Mg4S2SeTe [#123]
functional: DFT (r2SCAN)
calculated band gap E_g: 2.00 eV

VNi2Ge [I4/mmm]
functional: PET-OMat-S (machine-learned potential)
elastic modulus C44: 46.46 GPa
ν_VRH: 0.385
polycrystalline longitudinal elastic wave velocity v_l: 5.504 km s⁻¹
polycrystalline transverse sound velocity: 2.378 km s⁻¹
elastic-constant Debye temperature T_D: 347.6 K

BaSrIn4O8 [#6]
functional: SevenNet-l3i5 (machine-learned potential)
average volume per atom: 15.9 Å3/atom

Cu3TeS3F [#160]
functional: sX-LDA
remark: doubtful
effective mass of electrons: 0.36 m_0

Ni3Pt4Cu [#123], +3% uniaxial strain along [001]
functional: GAM
net magnetic moment μ: 0.48 μB per atom

Ca2AlNbO6 [#225], on the lattice of Sr2AlNbO6
functional: DFT-LDA
calculated E_g (direct): 3.038 eV

ordered Hg0.75Zn0.25Se [#38]
functional: Stillinger-Weber (force field)
average volume per atom: 26.7 Å3/atom

AlB2-type magnesium diboride [#191]
functional: vdW-DF3-opt2
lowest zone-centre optic mode frequency (negative when imaginary): 334.9 1/cm

MgHg3Se3Te [#25]
functional: DFT (r2SCAN)
optical reflectance for 589 nm light: 42.56 %
index of refraction n for 589 nm light: 3.843
index of refraction n for 193 nm light: 1.293
extinction coefficient at 193 nm: 1.718

Ca2CdTe3 [#71]
functional: mTASK
m_h* (harmonic average over directions): 0.434 m_0

Ba2Ag4Sn3Pb [#115]
functional: DFT (r2SCAN)
average volume per atom: 27.4 Å3/atom

Ba2IrZnSe6 [#225]
functional: SCAN+rVV10
E_f: -0.85 eV atom⁻¹